## VHf<sub>2</sub>S<sub>3</sub>Se<sub>3</sub> (space group #156), constrained to the VPt<sub>2</sub>S<sub>3</sub>Se<sub>3</sub> lattice
rVV10 results
softest optical mode frequency at q = 0 (negative if unstable): 38.50 cm^-1

## ordered Sn<sub>0.5</sub>Si<sub>0.5</sub>O<sub>2</sub> (space group #65), uniaxial strain ∥ [001]: +2%
DFT (PBEsol) results
softest optical mode frequency at q = 0 (negative if unstable): 142.6 cm^-1
directionally averaged lattice thermal conductivity at 300 K without isotope scattering: 21.45 W/(m K)